Task: estimate the HSE result for a vacancy–sulfur defect pair (VIn–SAs) in CuAu-type In0.5Ga0.5As (ordered phase of the alloy, minimum-energy defect configuration at each q) (remark: the spin is unsure; not checked against measurements).
Answer: lowest eigenvalue of the elastic dipole tensor in charge state 0 (positive for lattice expansion) -13.7 eV, median of the three elastic dipole tensor eigenvalues for the defect with charge 0 (positive when the crystal tends to expand) -9.1 eV and maximum eigenvalue of the elastic dipole tensor P_ij for q = 0 (positive = expansive) -3.0 eV

Task: estimate the r2SCAN+rVV10 result for an unsupported (010) nanosheet comprising 6 cationic layers of orthorhombic Pca21-HfO2 (polar axis c, 2×1 cell, bare, doped with 1 Al for Hf and 1 interstitial H per 53 Å² cell, dopants in the outermost cation layer at the face with the higher vacuum level before doping) (remark: not checked against measurements).
Answer: Al dopant formation energy with α-Al2O3 and H2O as sources and monoclinic HfO2 as sink -1.116 eV per Al and vacuum-level step of the doped film minus that of the undoped film (each as the originally higher-level face minus the other) -0.95 eV

Q: What does HSE06 on r2SCAN geometries give for an O atom (bonded to 1 In, 1 Ga and 2 Zn; 3.32 Å from the defect) at an O vacancy holding one H (charge -1; as H on metal; the missing O was bonded to 2 In and 2 Zn; nearest metals In at 2.0 Å, Zn at 2.0 Å, In at 2.1 Å, Zn at 2.3 Å and Ga at 3.4 Å) in non-crystalline In–Ga–Zn oxide with [In]:[Ga]:[Zn] = 2:1:2 (remark: such values missed their lab check; a learned potential made the glass; it may ionize in a larger cell; metals trap two of the electrons, and in HSE06 such forms are almost never as stable as charge +1)?
A: The ¹⁷O quadrupole coupling constant (C_Q) is 2.50 MHz.

Task: estimate the G0W0@ωB97X-D3(BJ)//ωB97X-D3(BJ) result for gaseous TiOBr (name: bromooxotitanium) (remark: not checked against measurements).
Answer: binding energy of occupied level 1 counted down from the HOMO, degenerate levels counted once 8.6 eV, binding energy of occupied level 2 counted down from the HOMO, degenerate levels counted once 10.4 eV, binding energy of occupied level 3 counted down from the HOMO, degenerate levels counted once 10.4 eV, binding energy of occupied level 4 counted down from the HOMO, degenerate levels counted once 10.5 eV, binding energy of occupied level 5 counted down from the HOMO, degenerate levels counted once 11.0 eV and binding energy of occupied level 6 counted down from the HOMO, degenerate levels counted once 11.1 eV

Task: estimate the r2SCAN ΔSCF on r2SCAN+rVV10 geometries result for a C atom (bonded to O, and to 3 Co of the surface) of intact adsorbed CO on clean Co(0001) (θ = 1.19 nm⁻²) (remark: not checked against measurements).
Answer: C 1s binding energy shift relative to C bonded to O in gas-phase CO (work function of the adsorbate-free surface added) -6.11 eV, C 1s BE shift, initial-state part (adsorbate-free surface WF added, reference: C bonded to O in gas-phase CO) 0.21 eV and C 1s BE shift due to final-state effects, referenced to C bound to O in CO vapor (WF of the adsorbate-free surface added to the BE) -6.32 eV

Task: estimate the rev-vdW-DF2 result for C2H5SH adsorbed on bare Re(0001) (coverage 0.95 per nm², reacted: split into C2H5S (on Re) and H (on Re), 1 S-H bond opened) (remark: the same calculation in r2SCAN+rVV10 missed its lab check; other products may be lower).
Answer: energy change on reactive adsorption of the gas-phase molecule (negative if exothermic) -2.89 eV

Task: estimate the optB88-vdW//rev-vdW-DF2 result for the reaction CH3C(O)CHC(CH2)O* → CH2C(O)CHC(CH2)O* + H* on Al/Ru-terminated RuAl(110) (remark: the same calculation in rev-vdW-DF2 missed its lab check).
Answer: intrinsic activation energy of the surface step, from the adsorbed reactant 0.53 eV

Task: estimate the LAK on r2SCAN geometries result for an In atom (bonded to 5 O at 2.06 to 2.62 Å) in non-crystalline In–Ga–Zn oxide with [In]:[Ga]:[Zn] = 2:3:1 (defect-free, melt-quenched sample 3) (remark: such values missed their lab check, which had only other elements; a learned potential made the glass).
Answer: ¹¹⁵In NMR quadrupolar coupling parameter C_Q 511 MHz

Q: What does r2SCAN-D4//ωB97X-D3(BJ) give for the reactant complex of the gas-phase protolysis VOCl3 + (CH3)3CNH2 → VO((CH3)3CNH)Cl2 + HCl (singlet) (remark: not checked against measurements)?
A: The 298 K enthalpy referenced to the isolated reactants is -66.5 kJ/mol.

Q: What does LAK with a full core hole on r2SCAN geometries give for an O atom (neighbours Zn at 1.99 Å (which has 4 O), Zn at 2.03 Å (4 O), Zn at 2.05 Å (4 O), In at 2.11 Å (5 O)) in non-crystalline In–Ga–Zn oxide with [In]:[Ga]:[Zn] = 1:3:2 (non-defective cell, melt-quench realization 5, spectrum broadened by 1 eV, photon energies calibrated using the experimental ZnO peak) (remark: such values missed their lab check; a learned potential made the glass)?
A: The O K-edge absorption onset at a cross section of 0.25 Mb is 531.62 eV, the intensity-weighted mean energy of the O K-edge absorption (528–548 eV) is 538.34 eV, the photon energy of the 1st of 3 absorption maxima at the oxygen K edge is 533.5 eV, the hν at the 2nd of 3 O K-edge absorption maxima is 536.6 eV and the O K-edge absorption peak energy (3rd of 3 peaks) is 543.9 eV.

Task: estimate the LAK on r2SCAN geometries result for an O atom (bonded to 3 In and 1 Ga; 3.73 Å from the defect) at an O vacancy (charge +2; the missing O was bonded to 2 In and 2 Ga; nearest metals In at 2.0 Å, Ga at 2.3 Å, Ga at 2.4 Å, In at 2.5 Å and In at 3.5 Å) in amorphous In-Ga oxide (In:Ga = 1:2) (remark: such values missed their lab check; a learned potential made the glass; the sign means little, as η is near 1).
Answer: ¹⁷O quadrupole coupling constant (C_Q) -1.91 MHz

Q: What does RPBE//r2SCAN+rVV10 give for the reaction Cd(acac)* + F* + Hacac(g) → Cd(acac)2* + HF(g) at a top Cd atom (originally bonded to 7 F) on (111) surface of CdF2 (1.50 nm² supercell) (remark: not checked against measurements)?
A: The energy of reaction for ligand uptake is 1.02 eV.

Q: What does DD-RSH-CAM give for a platinum atom occupying an yttrium lattice site (PtY) in rhombohedral YOF (R-3m)?
A: The d_NN(Pt–O) at q = +3 is 1.78 Å, the off-centre displacement of the Pt atom at charge +3 is 0.29 Å, the d_NN(Pt–O) at q = +2 is 1.86 Å, the off-centre displacement of the Pt atom at charge +2 is 0.31 Å, the d_NN(Pt–O) at q = +1 is 1.94 Å and the off-centre displacement of the Pt atom at charge +1 is 0.33 Å.

Q: What does harmonic transition-state theory on optB88-vdW//rev-vdW-DF2 give for the reaction HfNI* + H* → HfN* + HI* on Hf/N-terminated HfN(100) (remark: the same calculation in rev-vdW-DF2 missed its lab check on barriers; freeing the products takes more than this barrier; the path's real top is probably higher; only an estimate, as no saddle converged; a reactant or product has no intact minimum)?
A: The log10(k_f/s⁻¹) at 200 °C, per site at unit coverages is -16.5, the log10(k_f/s⁻¹) at 300 °C, per site at unit coverages is -11.5 and the log10(k_f/s⁻¹) at 400 °C, per site at unit coverages is -8.0.

Task: estimate the HSE result for a titanium–lanthanum defect pair (TiHf–LaZr) in ordered Hf0.5Zr0.5O2 (Pc) (ordered phase of the alloy, minimum-energy defect configuration at each q) (remark: the pair may not be bound; the supercell may bias an open shell's anisotropy; not checked against measurements).
Answer: ε(-2/-3) − E_VBM at ΔV/V = -1.5% (hydrostatic) 5.407 eV, ε(-2/-3) − E_VBM at ΔV/V = +1.5% (hydrostatic) 5.247 eV, (-2/-3) charge transition level above the VBM at -2% biaxial strain in the (001) plane 5.427 eV, (-2/-3) charge transition level above the VBM at +2% biaxial strain in the (001) plane 5.239 eV, (-2/-3) charge transition level above the VBM at -1% strain under uniaxial stress along [100] 5.309 eV and (-2/-3) charge transition level above the VBM at +1% strain under uniaxial stress along [100] 5.334 eV

Task: estimate the ωB97M-V//r2SCAN+rVV10 result for the reaction PH3(g) + Cl* → PH2* + HCl(g) (exchange with a surface group; the two bonds swap partners) at a surface Ge atom on Cl-passivated Ge(001)-(2×1) (2.56 nm² supercell) (remark: not checked against measurements).
Answer: reactant adsorption energy (negative if bound) -0.19 eV, reaction energy from separated reactants to separated products 0.09 eV, energy change from separated reactants to products still adsorbed on the surface -0.03 eV and energy cost of desorbing the gaseous product from the surface 0.12 eV

Task: estimate the HISS result for Cu replacing Ga near the interface of an amorphous Al2O3 layer on amorphous InGa3Zn2O8 (distance to interface 1 = 0.4 Å, in a-InGa3Zn2O8, O coordination number 4) (remark: one site in one model; includes a wider rearrangement of the stack; not converged with the cell's size; its depth differs with its charge).
Answer: effective electron correlation energy, U_eff, of the defect in charge state +2 1.39 eV and effective electron correlation energy, U_eff, of the defect in charge state +1 -0.29 eV

Q: What does rev-vdW-DF2 on r2SCAN+rVV10 geometries give for 1H-WSe2 monolayer (free-standing) with two nearest-possible Se vacancies on opposite faces, plus one Cl atom (remark: r2SCAN+rVV10 missed the one such barrier measured; bonds of the sheet break open; partly strain, at r2SCAN+rVV10's lattice constant)?
A: The activation barrier for migration from the landing site through the 2D layer is 3.14 eV, the TS energy for crossing the sheet (free-atom reference) is -0.08 eV, the transition-state energy for crossing the sheet vs. ½ Cl2 is 1.34 eV and the transmission transition-state energy referenced to the adsorbed atom on the undefected layer is 1.08 eV.

Q: What does r²SCAN give for an arsenic atom occupying an aluminum lattice site (AsAl) in α-Al2O3 (net magnetization 1 μB (q = -3), 0 μB (q = -4), metastable geometry for q = -4) (remark: one charge is never the lowest (negative U); an unsure charge correction; this method missed its lab check)?
A: The (3-/4-) thermodynamic transition level above the valence band edge is 6.68 eV and the (3-/4-) thermodynamic transition level below the conduction band edge is 0.47 eV.

Q: What does RPBE give for BeSe (F-43m) (under uniaxial tension along [100], all other stress components relaxed)?
A: The tensile stress (true) at 1% extension is 0.98 GPa, the tensile stress (true) at 2.5% extension is 2.49 GPa, the tensile stress (true) at 5% extension is 5.05 GPa, the tensile stress (true) at 7.5% extension is 7.64 GPa, the tensile stress (true) at 10% extension is 10.2 GPa and the tensile stress (true) at 12.5% extension is 12.7 GPa.

Task: estimate the rev-vdW-DF2 result for Si2H6* → 2 SiH3* at the Si-terminated NbSi2(10-12) surface covered beforehand by 7.8 CH3 per square nanometre (supercell area of 1.53 nm²) (remark: not checked against measurements; the surface itself rearranges; an adsorbed state may be short-lived; it may split as it lands; the layer rearranges into a higher form than its reference, and a lower one may exist; may include a further rebuilding of the surface).
Answer: reaction energy with each species adsorbed separately -0.62 eV

Task: estimate the HSE06 ΔSCF on r2SCAN+rVV10 geometries result for a C atom (bonded to 3 H and Si; one of 2 alike) of intact adsorbed SiMe2(NMe2)2 on (101)-oriented α-cristobalite SiO2 with 4.9 × 10¹⁴ surface F atoms/cm² (θ = 0.61 nm⁻²) (remark: not checked against measurements).
Answer: carbon 1s core-level shift (CLS) vs. the C atom with 3 H and one Si as nearest neighbours in the free SiMe2(NMe2)2 molecule 0.99 eV

Task: estimate the RPBE//rev-vdW-DF2 result for the reaction AlH(iPr-amd)* → AlH* + iPr-amd* on Al/Cu-terminated θ-CuAl2(101) (iPr-amd: N,N'-diisopropylacetamidinate).
Answer: intrinsic activation energy of the surface step, from the adsorbed reactant 1.49 eV

Q: What does r²SCAN give for an In atom (neighbours O at 2.12, 2.12, 2.14, 2.18 and 2.19 Å; nearest metal In at 3.10 Å; 3.3 Å from the defect) at interstitial H (charge +1; as a hydroxyl; nearest metals In at 2.4 Å, In at 2.6 Å, Ga at 3.0 Å, In at 3.1 Å and In at 3.3 Å) in non-crystalline In–Ga–Zn oxide with [In]:[Ga]:[Zn] = 3:2:1 (remark: such values missed their lab check, which had only other elements; a learned potential made the glass)?
A: The ¹¹⁵In NMR quadrupolar coupling parameter C_Q is 266 MHz and the η_Q is 0.02.